{"compound": "WO3 model cluster WO2(OH)-OWO2OH at the second transition state of its tungsten–oxygen bond scission by HCl in aqueous medium", "system": "3 further explicit waters, etchant at 1 mol/L, its parts already together, a path on which the metal first binds the new group; at this point: W-O breaks", "method": "ωB97M-V/SMD//B3LYP-D4", "IAO charge on the central W atom [e]": 1.98, "IAO atomic charge on the departing O atom [e]": -0.69}